compound, space group, functional, result
YFe2P2, #139, r2SCAN, average partial charge on yttrium by Bader partitioning 1.72 e; average partial charge on iron by Bader partitioning 0.10 e; average partial charge on phosphorus by Bader partitioning -0.96 e
CuAsS, R-3m, r²SCAN+rVV10, average partial charge on copper by Bader partitioning 0.60 e; average partial charge on arsenic by Bader partitioning 0.10 e; average partial charge on sulfur by Bader partitioning -0.69 e
La3Ag2Zn, P4/mmm, r2SCAN, average partial charge on lanthanum by Bader partitioning 1.25 e; average partial charge on silver by Bader partitioning -1.28 e; average partial charge on zinc by Bader partitioning -1.19 e
Ba8Pt3P, R-3m, r²SCAN+rVV10, average partial charge on barium by Bader partitioning 0.89 e; average partial charge on platinum by Bader partitioning -1.74 e; average partial charge on phosphorus by Bader partitioning -1.87 e
BaSr4S5, Immm, r²SCAN+rVV10, average partial charge on barium by Bader partitioning 1.44 e; average partial charge on strontium by Bader partitioning 1.53 e; average partial charge on sulfur by Bader partitioning -1.51 e
TiPd3Pt4, #139, r2SCAN, average partial charge on titanium by Bader partitioning 1.70 e; average partial charge on palladium by Bader partitioning -0.01 e; average partial charge on platinum by Bader partitioning -0.42 e
BaTiCuAs2, I-4m2, r2SCAN, average partial charge on barium by Bader partitioning 1.34 e; average partial charge on titanium by Bader partitioning 1.39 e; average partial charge on copper by Bader partitioning -0.02 e; average partial charge on arsenic by Bader partitioning -1.36 e
Ni2PtUO8, #65, r²SCAN+U, average partial charge on nickel by Bader partitioning 1.45 e; average partial charge on platinum by Bader partitioning 1.87 e; average partial charge on uranium by Bader partitioning 3.03 e; average partial charge on oxygen by Bader partitioning -0.98 e
RuRh6Ga, P4/mmm, r2SCAN, average partial charge on ruthenium by Bader partitioning 0.27 e; average partial charge on rhodium by Bader partitioning -0.15 e; average partial charge on gallium by Bader partitioning 0.66 e
WNi12Al3, P4/mmm, r2SCAN, average partial charge on tungsten by Bader partitioning 0.86 e; average partial charge on nickel by Bader partitioning -0.57 e; average partial charge on aluminum by Bader partitioning 2.01 e
Sc4SiCSb, #63, r2SCAN, average partial charge on scandium by Bader partitioning 1.56 e; average partial charge on silicon by Bader partitioning -2.13 e; average partial charge on carbon by Bader partitioning -2.25 e; average partial charge on antimony by Bader partitioning -1.88 e
Y3Pd3Zn, #63, r2SCAN, average partial charge on yttrium by Bader partitioning 1.65 e; average partial charge on palladium by Bader partitioning -1.59 e; average partial charge on zinc by Bader partitioning -0.19 e